Simulation summary

- ordered InSe0.5S0.5, nanosheet: PBEsol (remark: doubtful) E_vac − E_CBM 4.4 eV
- Hf2TiS3Se3, nanosheet, lattice fixed to that of Hf2ZrS3Se3: PBEsol E_vac − E_CBM 5.5 eV
- MoSe2 (molybdenum(IV) selenide), nanosheet, lattice fixed to that of MoS2: HSE06@PBE E_vac − E_CBM 3.5 eV
- BiSbTe3, nanosheet: PBE E_vac − E_CBM 4.4 eV
- WS2, sheet, +2% biaxial strain in its plane: revPBE E_vac − E_CBM 4.2 eV
- SnS, sheet, +0.75% biaxial strain in its plane: HSE03 E_vac − E_CBM 3.0 eV
- Cr2IBr5, sheet: PBE (remark: doubtful) E_vac − E_CBM 4.6 eV
- ordered ZrS1.25Se0.75, nanosheet, under an in-plane biaxial strain of +3.2%: LDA E_vac − E_CBM 5.4 eV
- MoTe2, sheet: PBEsol E_vac − E_CBM 3.7 eV
- PtPdSe2S2, nanosheet, uniaxially strained by +0.5% along a shortest lattice vector: r²SCAN (remark: doubtful) E_vac − E_CBM 4.5 eV
- HgSbSeS2, nanosheet, under an in-plane biaxial strain of +3.2%: PBEsol E_vac − E_CBM 4.8 eV
- Ge2PBr, nanosheet, under an in-plane biaxial strain of +2.4%: PBE E_vac − E_CBM 4.6 eV
- GeP (germanium monophosphide), nanosheet, under an in-plane biaxial strain of +1%: LDA E_vac − E_CBM 4.4 eV
- TiHf2S4Se2, nanosheet: HSE06 E_vac − E_CBM 5.1 eV
- VReSe2S2, nanosheet: PBE (remark: doubtful) E_vac − E_CBM 4.3 eV
- ordered InTe0.5Se0.5, nanosheet: PBEsol+D3(BJ) (remark: doubtful) E_vac − E_CBM 4.0 eV